DFT results

Calculations on Bi_4 on clean β-Mo$_2$N(001) (adsorption only, no surface reaction) with DFT-PBEsol (remark: the same calculation in r2SCAN+rVV10 missed its lab check; the heaped form may be barely stable, or a saddle) yield an E(heaped or upright) − E(flat-lying) of 3.23 eV.
Calculations on a 5-atom Mg cluster on Si(111), with one CH3 on each top Si atom (unreacted with the surface) with DFT-PBEsol (remark: the same calculation in r2SCAN+rVV10 missed its lab check; a larger cell may hold a lower, longer shape; the flat form may be barely stable, or a saddle) yield an E(heaped or upright) − E(flat-lying) of -0.65 eV.
Calculations on 6-atom Re cluster supported on α-cristobalite SiO$_2$(101) with a single-silanol density of 4.9 nm⁻² (adsorption only, no surface reaction) with HSE06+D3(BJ)//r²SCAN+rVV10 (remark: the same calculation in r2SCAN+rVV10 missed its lab check; may include a change of the surface itself; rests on an intact structure that is metastable against reacting with the surface; the program warned about an electronic state) yield an E(heaped or upright) − E(flat-lying) of -4.28 eV.
With r²SCAN+rVV10, we obtain for a 5-atom Ta cluster on bare CoSi2(111), ending in a Si-Co-Si trilayer (unreacted with the surface) (remark: this method missed its lab check; a larger cell may hold a lower, longer shape) an E(heaped or upright) − E(flat-lying) of 0.46 eV.
Calculations on a cluster of 5 antimony atoms on hydroxylated monoclinic HfO$_2$(-111) with terminal and bridging OH densities of 2.3 and 2.3 per nm² (adsorption only, no surface reaction) with r²SCAN+rVV10 (remark: this method missed its lab check) yield an E(heaped or upright) − E(flat-lying) of -1.58 eV.
With RPBE, we obtain for a cluster of 3 Ag atoms on Mo(110) precovered with 0.5 ML of O at threefold sites in a (2×1) pattern (adsorption only, no surface reaction) (remark: the same calculation in r2SCAN+rVV10 missed its lab check) an E(heaped or upright) − E(flat-lying) of 0.25 eV.
Calculations on an adsorbed manganese cluster of 4 atoms on clean RuO$_2$(110) (adsorption only, no surface reaction) with r²SCAN+rVV10 (remark: this method missed its lab check; rests on an intact structure that is metastable against reacting with the surface; the slab's magnetism may be an artefact) yield an E(heaped or upright) − E(flat-lying) of 1.82 eV.
With rev-vdW-DF2, we obtain for the Sn_n cluster (n = 4) adsorbed on a 1T-phase SnS$_2$ monolayer (adsorption only, no surface reaction) (remark: the same calculation in r2SCAN+rVV10 missed its lab check) an E(heaped or upright) − E(flat-lying) of 0.41 eV.